* α-cristobalite SiO₂(101) with a single-silanol density of 4.9 × 10^14 cm⁻², etch step (*CH2)(*O)2SiF + HF(g) → (*O)2SiF2 + *CH3 (HF breaking the Si-C back bond; CH2 in place of one of the site's O neighbours), 1.63 nm² cell: rev-vdW-DF2//r2SCAN+rVV10 (remark: not checked against measurements) pre-reaction adsorption energy, negative for a bound state -0.66 eV, ΔE from the separated reactants to the product -0.35 eV
* Si(100)-(2×1) with H-Si-Si-H surface dimers, reaction Si-H* + SiMe3(OEt) → Si-SiMe3* + EtOH (ligand exchange on a hydrogen-ended surface), 1.18 nm² cell: RPBE//r2SCAN+rVV10 (remark: not checked against measurements) adsorption energy prior to reaction, negative for binding 0.30 eV, reaction energy after desorption of the gaseous product, relative to the separated reactants 0.91 eV, reaction energy to the adsorbed product state, referenced to the separated reactants, before desorption 1.26 eV, desorption energy E_des (gaseous product) -0.35 eV